Simulation summary

crystal, symmetry, case, functional, remark, result
Sb₂SiO₅, Cmc2₁, -, HSE, doubtful: it relaxed to a cell whose proportions differ from the given one's by over 8%, calculated Eg^dir 4.429 eV; hole conductivity effective mass (directional harmonic mean) 3.261 m0
Al3PSb2, I-4m2, +1% biaxial strain in the (110) plane, r²SCANh, -, calculated Eg^dir 1.574 eV
ordered Sc₀.₂₅Al₀.₇₅N, Amm2, -, r²SCAN, -, calculated Eg^dir 3.707 eV
ordered Cd₀.₇₅Zn₀.₂₅Te, R3m, -, HSE, -, calculated Eg^dir 1.544 eV
ZnCd₄S₄Se, R3m, +1.2% biaxial strain in the (0001) plane, r²SCAN+D3(BJ), -, calculated Eg^dir 1.505 eV
Ag₂Y₂Ba₂SeS₅, Cm, -, r²SCAN+SOC, -, calculated Eg^dir 1.398 eV
ordered Al₀.₅Ga₀.₅N, R3m, +0.8% biaxial strain in the (0001) plane, LDA, -, calculated Eg^dir 2.703 eV
La2SeO5, Aem2, at 8 GPa, TPSSh, -, calculated Eg^dir 4.001 eV